First-principles data

With r²SCAN, we obtain for an O atom (of a hydroxyl; neighbours Ga at 1.92 Å (which has 5 O), Ga at 1.95 Å (4 O); H at 0.989 Å; 0.99 Å from the defect) at interstitial H (charge +1; as a hydroxyl; nearest metals Ga at 2.4 Å, Ga at 2.4 Å, Ga at 2.4 Å, Ga at 2.5 Å and Ga at 2.9 Å) in a-Ga-Zn-O (cation ratio Ga:Zn = 5:1) (remark: such values missed their lab check; a learned potential made the glass) a ¹⁷O QCC (C_Q) of 5.59 MHz and a quadrupolar asymmetry parameter ηQ of 0.70.
With LDA, we obtain for Ag-doped m-Hf0.5Zr0.5O2 (P21/c), 6.25 cat% Ag, with 4.69% compensating O vacancies (no applied stress, one SQS realization with cell contents Hf15Zr15Ag2O61) (remark: not checked against measurements) a shortest edge length of the pseudo-cubic unit cell of 5.075 Å, an intermediate edge length of the pseudocubic cell of 5.150 Å and a longest pseudocubic lattice constant of 5.251 Å.
With optB88-vdW//rev-vdW-DF2, we obtain for cyclo[CCH2CHCHCHCHCH2CH] adsorbed on an Al/Cu-terminated θ-CuAl2(101) slab (remark: the same calculation in rev-vdW-DF2 missed its lab check; the surface itself rearranges) a formation energy ΔEf with respect to gaseous CH4 and H2 of 8.50 eV.
Calculations on O vacancy with 2 added H atoms near the amorphous HfO2/amorphous InGa3Zn2O8 interface (in the amorphous InGa3Zn2O8, 1.4 Å away from interface 1) with HSE06 (remark: one site in one model; includes a wider rearrangement of the stack; a lower structure may be missing; the passivant doesn't stay bonded at the defect; not checked against measurements) yield a binding energy against dissociation into 2 free H atoms (positive = bound), with charge +2 conserved of 4.28 eV, an Eb relative to 2 free H atoms (positive if bound), EF at the VBM of a-InGa3Zn2O8 of 11.05 eV, a total energy gain from adding 2 free H atoms, with the Fermi level in the middle of the gap of amorphous InGa3Zn2O8 of 8.19 eV and an energy released on binding 2 free H atoms, for EF = E_CBM of amorphous InGa3Zn2O8 of 5.33 eV.